Simulation summary

With DFT-PBEsol, we obtain for the (010) surface plane of AgCuS in Pnma, No. 62 (film 5.9 angstroms in thickness) a surface energy σ of 0.3 J m⁻².

Calculations on the (11-20) surface plane of ordered In0.5Al0.5Sb in R3m, No. 160 (film 6.8 angstroms in thickness) with PET-OMAD-S+D3(BJ) (machine-learned potential) yield a surface energy σ of 0.7 J m⁻².

With DFT-PBEsol, we obtain for the (100) surface plane of ordered W0.5Mo0.5Si2 in Cmmm, No. 65 (film 4.6 angstroms in thickness) (remark: doubtful: it includes the strain energy of another functional's geometry) a surface energy σ of 2.5 J m⁻².

Calculations on the (11-20) surface plane of InBP2 in R3m, No. 160 (film 7.3 angstroms in thickness) with DFT (LDA) (remark: doubtful: it includes the strain energy of another functional's geometry) yield a surface energy σ of 0.4 J m⁻².